DFT results

Cs2LiNp3O12 (R-3m) | r2SCAN | mean atomic volume: 17.4 Å^3/atom
Y2Ni5B4 (No. 12) | r2SCAN | mean atomic volume: 11.8 Å^3/atom